{"compound": "LaBi2Sc3O9", "space_group": "Cm, monoclinic", "method": "DFT-r2SCAN", "mean Bi–neighbor distance (7 nearest neighbors) [Å]": 2.470}